Within r2SCAN ΔSCF on r2SCAN+rVV10 geometries, a surface Zr atom (bonded to 8 O; 1.9 Å below the adsorbate-free surface's top heavy atom) beside intact adsorbed SiMe3(OEt) on hydroxylated monoclinic ZrO2(-111), with 4.5 bridging OH per nm² (coverage 0.75 per nm²) (remark: its lab check passed, but had no case like this; its calibration, in a metal, may not carry over; a bond of the surface opens; less sure for a transition metal in a compound) is found to have an EB(Zr 3d5/2) (adsorbate-free surface E_vac = 0, calibrated to one experimental line) of 186.26 eV.